Computed values

## first transition state (TS1) along the pathway by which HF breaks the Zn–Se bond of Zn(OH)(H2O)2-SeH (a cluster representing ZnSe) in water, 3 further explicit waters, etchant at 1 mol/L, a path on which the metal first binds the new group; at this point: Zn-F forms
B3LYP-D4/C-PCM results
Zn-Se distance (bond to the leaving group): 2.472 Å
magnitude of the imaginary frequency: 94 cm-1
Zn-F distance (forming bond): 2.363 Å
angle between the forming bond and the bond to the leaving group: 170 degrees